Simulation summary

We ran r2SCAN on r2SCAN+rVV10 geometries on a Cl atom (bonded to H, and to Si of the surface) of intact adsorbed HCl on bare β-Si3N4(10-10) (coverage 0.76 per nm²) (remark: at best metastable, as a reacted form is lower) and found that its Q_Bader of Cl (ground state) is -0.36 e. When polar o-Hf0.5Zr0.5O2 with 6.25% of the cations replaced by Eu and 1.56% of the O sites left vacant as compensation (no applied stress, one quasirandom Hf15Zr15Eu2O63 supercell, single-domain homogeneous reversal, Pbcm-mediated, O crossing from one side of the cation planes to the other) is calculated with DFT (LDA) (remark: the same calculation in r2SCAN+rVV10 missed its lab check; real films switch at far lower fields), the Ec,int from the path's maximum slope, forward direction is 17.6 MV/cm and the backward-switching intrinsic Ec, from the steepest gradient of the energy–polarization path is 16.6 MV/cm. When an O atom (bonded to 2 In and 2 Ga; 3.19 Å from the defect) at an O vacancy (charge 0; the missing O was bonded to 2 In and 1 Ga; nearest metals In at 1.6 Å, Ga at 1.8 Å, In at 2.7 Å, Ga at 3.0 Å and Ga at 3.3 Å) in amorphous InGaO_x (In/Ga = 1/2) is calculated with HSE06 on r2SCAN geometries (remark: such values missed their lab check; a learned potential made the glass), the ¹⁷O NMR quadrupolar coupling parameter C_Q is 2.84 MHz. We ran hybrid DFT (HSE06) on the point defect Lu_Hf in baddeleyite-type hafnium oxide (charge 0, spin 1/2, about C1 symmetry, nucleus: O with 2 Hf at 2.11 to 2.21 Å and 1 Lu at 2.25 Å, with the most spin) (remark: a lower, rearranged state exists) and found that its local p-channel spin population (PAW-sphere projection) is 0.641 electrons. We ran r2SCAN+rVV10//rev-vdW-DF2 on the reaction chd* → cyclo[CH2CHCHCHCHCH]* + H* on Ru(0001) precovered with 2.5 acac per nm² (1.59 nm² cell, acac: acetylacetonate, chd: 1,3-cyclohexadiene) (remark: the same calculation in rev-vdW-DF2 missed its lab check on clean surfaces' barriers; the clean surface's cell may differ in width) and found that its change in transition-state energy from the clean surface, with both energies relative to the gas is 1.33 eV. When a Ga atom (bonded to 4 O; 3.82 Å from the defect) at an O vacancy (charge 0; the missing O was bonded to 3 Ga; nearest metals Ga at 1.2 Å, Ga at 1.7 Å, Ga at 3.0 Å, Zn at 3.1 Å and Ga at 3.5 Å) in amorphous mixed oxide of indium, gallium and zinc in the atomic proportions 1:4:1 is calculated with HSE06 on r2SCAN geometries (remark: such values missed their lab check; a learned potential made the glass), the ⁷¹Ga QCC (C_Q) is 21.3 MHz. When a surface Ta atom (bonded to 4 N, and to N of the adsorbate; 0.5 Å below the adsorbate-free surface's top heavy atom) beside intact adsorbed W(NtBu)2(NMe2)2 on uncovered, distorted (100) face of TaN in its cubic phase (surface coverage 0.65 nm⁻²) is calculated with PBEsol ΔSCF on r2SCAN+rVV10 geometries (remark: its lab check passed, but had no case like this; the thin slab distorts; the surface is metastable, as it has a lower form; the slab is probably too thin, so it may be 0.4 eV off; its calibration, in a metal, may not carry over; at best metastable, as a reacted form is lower; a bond of the surface opens), the binding energy of the Ta 4f7/2 photoemission line (zero at the Fermi level, calibrated using one measured line) is 23.29 eV. When an O atom (bonded to 4 Zn at 1.88 to 2.05 Å) in amorphous GaZnO_x (Ga/Zn = 1/5) (defect-free quenched configuration #5) is calculated with DFT (r2SCAN) (remark: such values missed their lab check; a learned potential made the glass), the ¹⁷O NMR quadrupolar coupling parameter C_Q is 2.73 MHz and the EFG asymmetry parameter η is 0.34. When AlCl2I* → AlCl2* + I* on θ-CuAl2(101) (Al/Cu-terminated) is calculated with r2SCAN+rVV10//rev-vdW-DF2 (remark: this method puts whole depositions too far uphill), the reaction energy with each species adsorbed separately is -0.16 eV. When Re interstitial in a-ZrB2 (largest interstitial voids as initial sites, relaxed, arithmetic mean over sites) is calculated with PBEsol on r2SCAN geometries (remark: the same calculation in r2SCAN missed its lab check; a learned potential made the glass; single hops understate the barrier to diffusion), the energy barrier of the most facile single hop is 2.98 eV and the solution energy at the easiest hop's saddle against bulk Re is 3.03 eV. We ran r2SCAN+rVV10//rev-vdW-DF2 on Ni(dmap)2 adsorbed on Al/Ni-terminated NiAl(110) precovered with 4.9 Al(CH3) per nm² (1.64 nm² cell, dmap: 1-dimethylamino-2-propoxide) (remark: the same calculation in rev-vdW-DF2 missed its lab check on clean surfaces; the layer rearranges into a higher form than its reference, and a lower one may exist; an adsorbed state may be short-lived) and found that its adsorption energy, with more negative values meaning stronger binding is -1.30 eV and its adsorption energy relative to that on the clean surface (positive = destabilized) is 1.19 eV. When the gas-phase dissociative electron attachment e⁻ + CoCp(NMe3) → Co(NMe3) + Cp⁻ is calculated with ωB97M-V//ωB97X-D3(BJ) (remark: not checked against measurements), the thermodynamic threshold energy at 0 K is 1.70 eV.